* nickel monoaluminide in Pm-3m, no. 221, step running along the [001] direction on the (110) facet, 1 ML step without reconstruction, from vicinal (430) (w_terrace = 14.2 Å), 2nd most stable step-edge termination at mid-range μ in PBEsol, CN_min = 8 (Ni), ΔN_Al = −0.5 per period referenced to bulk and terraces, site average over 10-coordinate Al, neighbour cutoff 2.98 Å: PBEsol outward displacement from the bulk site (normal to the vicinal surface) 0.07 Å, mean change in its bond lengths from the bulk 0.8 %
* aluminium in Fm-3m, no. 225, [11-2]-oriented open step edge on the (111) face, unreconstructed monatomic step, vicinal (132) surface, terrace width 5.7 Å, Al atom with coordination number 6 (cutoff 3.41 Å): PBEsol outward displacement from the bulk site (normal to the vicinal surface) -0.13 Å, mean change in its bond lengths from the bulk -2.6 %
* elemental ruthenium in P63/mmc, no. 194, [1-100]-oriented open step edge on the (0001) face, average over 6-fold coordinated Ru atoms (neighbors within 3.15 Å) and both alternating single-layer steps on the unreconstructed stepped (1 1 -2 11) surface with 7.4 Å wide terraces: PBEsol outward displacement from the bulk site (normal to the vicinal surface) -0.17 Å, mean change in its bond lengths from the bulk -3.2 %, centre of its occupied d states (relative to the Fermi level) -2.45 eV
* nickel disilicide, close-packed B-type step (triangular microfacet) on the (111) surface, fluorite structure, unreconstructed, terrace ending in a whole Si-Ni-Si layer, one layer high, from the vicinal (553) surface with terraces 14.3 Å wide, lowest-energy edge termination in PBEsol at midway chemical potentials, whose least coordinated atom is Ni with 6 neighbours, stoichiometric, mean over the Si atoms with 7 neighbours within 2.80 Å: PBEsol outward displacement from the bulk site (normal to the vicinal surface) -0.02 Å, mean change in its bond lengths from the bulk -0.9 %
* cobalt disilicide, close-packed B-type step (triangular microfacet) on the (111) surface, fluorite structure, unreconstructed, terrace ending in a whole Si-Co-Si layer, one layer high, from the vicinal (331) surface with terraces 7.6 Å wide, lowest-energy edge termination in PBEsol at midway chemical potentials, whose least coordinated atom is Co with 6 neighbours, stoichiometric, for the Si atom with 6 neighbours within 2.76 Å: PBEsol outward displacement from the bulk site (normal to the vicinal surface) -0.14 Å, mean change in its bond lengths from the bulk -2.0 %
* tungsten silicide, step running along the [1-11] direction on the (110) facet, C11b structure, unreconstructed, one layer high, from the vicinal (3 2 -1) surface with terraces 9.8 Å wide, lowest-energy edge termination in PBEsol at midway chemical potentials, whose least coordinated atom is Si with 5 neighbours, stoichiometric, mean over the Si atoms with 8 neighbours within 3.13 Å: PBEsol outward displacement from the bulk site (normal to the vicinal surface) 0.01 Å, mean change in its bond lengths from the bulk -0.1 %